First-principles data

Crystal & Space group & System & Functional & Mean atomic volume [A^3/atom] \\
\hline
LuSbI6 & C2 & - & HSE06+D3(BJ) & 39.0 \\
Pb4Hg2Se4TeS & Cm & - & PET-MAD-S 1.6 (machine-learned potential) & 34.2 \\
Rb2ZrClI3Br2 & Cm & +2% uniaxial strain along [001] & r2SCAN meta-GGA & 39.6 \\
TiPd7 intermetallic & Fm-3m & +3% biaxial strain in the (001) plane & r2SCAN meta-GGA & 15.1 \\
Ca2Au intermetallic & Cmce & -0.5% uniaxial strain along [100] & r2SCAN meta-GGA & 34.0 \\
InGaAlN3 (indium gallium aluminum nitride) & P3m1 & -3% biaxial strain in the (11-20) plane & PET-OMat-S (machine-learned potential) & 12.2 \\
NaBTiO4 & I-4 & - & PET-OMat-S (machine-learned potential) & 13.1 \\
ZnHfN2 (zinc hafnium nitride) & I4_1/amd & - & PET-OMat-S (machine-learned potential) & 11.6 \\
Ca2CuAl3 intermetallic & R-3m & - & MACE-MPA-0 (machine-learned potential) & 20.3 \\
ordered Cd0.25Hg0.5Mg0.25Te & I-4 & - & HSE06 hybrid DFT & 34.9 \\
GeSiC3 & R-3m & - & r²SCAN+rVV10 & 10.3 \\
La2AuGe (lanthanum gold germanide) & Amm2 & - & rMS-RPBEl & 27.5 \\